Sc$_{4}$C$_{2}$S [Cmcm] by r2SCAN -> formation energy -1.09 eV/atom
Pm-3m HoRh(110) on Fd-3m Mg2GeO4(110) by r²SCAN+rVV10 -> shortest distance across 2.20 Å, interface dipole -0.659 eV
Cu(100)/single-layer MoSe$_{2}$ junction by r²SCAN+rVV10 -> unrelaxed work of separation 0.989 J/m², spacing 2.40 Å, work function of the contact 4.67 eV, change of vacuum level on adding the sheet -0.197 eV
KErS$_{2}$(10$\bar{1}$4) on SiO$_{2}$(100) [P4$_{1}$2$_{1}$2] by r²SCAN+rVV10 -> shortest distance across 2.11 Å
Pnma CaZrO3(001) on Pm-3m SrZrO3(110) by r²SCAN+rVV10 -> work of separation 3.08 J/m², shortest distance across 2.09 Å, interface dipole -0.306 eV
R3m RbIO3(11-20) on Cmcm Sr2Ta2O7(010) by r²SCAN+rVV10 -> work of separation 0.567 J/m², shortest distance across 2.44 Å, interface dipole 0.00378 eV
SrF$_{2}$(110) on BaSrTi$_{2}$O$_{6}$(110) [perovskite (100)], lattice match 2 by r²SCAN+rVV10 with HSE06 band edges -> valence offset (film less substrate) -2.55 eV, conduction offset (film less substrate) 3.21 eV
Pb(100) on RbCaF$_{3}$(100) by r²SCAN+rVV10 (remark: this method failed a lab check: work of separation) -> work of separation 0.272 J/m²
trigonal La$_{2}$O$_{3}$(0001) on monoclinic BiVO$_{4}$(11$\bar{1}$) by r²SCAN+rVV10 -> work of separation 0.712 J/m², shortest distance across 2.15 Å, interface dipole -0.123 eV
trigonal Pr$_{2}$O$_{3}$(0001) on MoSe$_{2}$(0001) by r²SCAN+rVV10 -> work of separation 0.362 J/m², shortest distance across 3.11 Å, interface dipole -0.0289 eV
I4/mmm Hf3Te2(001) on F-43m TiPtGe(100) by r²SCAN+rVV10 (remark: this method failed a lab check: work of separation) -> work of separation 1.10 J/m²
P4/mmm MnGa(101) on Pnnm CaBr2(110) by r²SCAN+rVV10 with HSE06 band edges (remark: this method failed a lab check: a barrier's change between two metals on one substrate) -> electron barrier 2.61 eV, hole barrier 3.28 eV
F-43m CdS(110) on P63/mmc SrIn2P2(10-10) by r²SCAN+rVV10 -> work of separation 0.726 J/m², shortest distance across 2.52 Å, interface dipole 1.13 eV
Cu(111) on NiSi(001), lattice match 3 by r²SCAN+rVV10 -> work of separation 3.04 J/m², shortest distance across 2.21 Å, contact potential 0.270 eV
NaInSe$_{2}$(11$\bar{2}$0) on CuInSe$_{2}$(110), lattice match 2 by r²SCAN+rVV10 with HSE06 band edges -> valence offset (film less substrate) -0.728 eV, conduction offset (film less substrate) 0.312 eV
ThCo$_{2}$As$_{2}$ [P4/nmm] by r2SCAN (remark: the magnetic order is undecided) -> largest atomic moment 1.02 μB, magnetisation 0.00 T, size of the spin polarisation at Fermi level 0.00 %, lead of parallel spins over the best other order -1 meV per magnetic atom
Ag(100) contact on LaSF(001) by r²SCAN+rVV10 with HSE06 band edges (remark: this method failed a lab check: a barrier's change between two metals on one substrate) -> electron barrier -0.0650 eV, hole barrier 2.42 eV
C14 VBe2 [P63/mmc], (10-10) surface by r2SCAN -> work function 4.09 eV
Al$_{x}$Ga$_{1-x}$N (x = 0.6875)/AlN heterojunction (substrate: AlN(10$\bar{1}$0)) by HSE06 + spin-orbit coupling (remark: this method failed a lab check: barrier for holes) -> hole barrier from the first layer into the second 0.289 eV
monolayer GaS stacked on monolayer HfNBr by r²SCAN+rVV10 -> binding energy 13.4 meV/Å², spacing 3.55 Å, interface dipole 0.0334 eV
NdNbO$_{4}$(010) on TiO$_{2}$(100) [P4$_{2}$/mnm] by r²SCAN+rVV10 with HSE06 band edges (remark: 4f levels left out) -> valence offset (film less substrate) -0.396 eV, conduction offset (film less substrate) 1.41 eV
tetragonal Cu₂ZnGeS₄(103) on tetragonal CuInS₂(103), fit 2 by r²SCAN+rVV10 -> work of separation 1.58 J/m², shortest distance across 2.28 Å, interface dipole -0.382 eV
HoMg(100) on Y$_{3}$GaO$_{6}$(110) by r²SCAN+rVV10 -> shortest distance across 2.02 Å, interface dipole 0.914 eV
amorphous Si0.7B0.3O1.85 on GaN by r²SCAN with hybrid band edges (remark: a learned potential made the glass; this method failed a lab check: barrier for electrons) -> electron barrier 4.29 eV
Na(100) on MgF$_{2}$(100), lattice match 4 by r²SCAN+rVV10 -> shortest distance across 2.22 Å, interface dipole -0.432 eV
CuGaTe$_{2}$(110) on tetragonal BaTiO$_{3}$(100) by r²SCAN+rVV10 with HSE06 band edges -> valence offset (film less substrate) 2.58 eV, conduction offset (film less substrate) 0.494 eV
NaH(100) on MgSe(100) by r²SCAN+rVV10 with HSE06 band edges -> valence offset (film less substrate) -2.35 eV, conduction offset (film less substrate) 0.00889 eV
monolayer SrFI stacked on monolayer MoS$_{2}$ by HSE06 with r²SCAN's spin-orbit shift -> calculated lower sheet's gap 2.07 eV, calculated upper sheet's gap 5.42 eV
Fm-3m ZrN(100) on Fm-3m Ni(100) by r²SCAN+rVV10 -> work of separation 3.04 J/m², shortest distance across 2.04 Å, contact potential -2.94 eV
Fm-3m BaS(100) on Fd-3m Si(110), fit 2 by r²SCAN+rVV10 -> work of separation 0.631 J/m², shortest distance across 2.20 Å, interface dipole -2.89 eV
In on a SiGe(110) substrate by r2SCAN -> interface energy 0.480 J/m²
ZnSc3N2 [P63/mmc] by r2SCAN -> density 4.42 g/cm³, energy above competing phases 97 meV/atom, cohesive energy 5.35 eV/atom, states at Fermi level 0.50 per eV per atom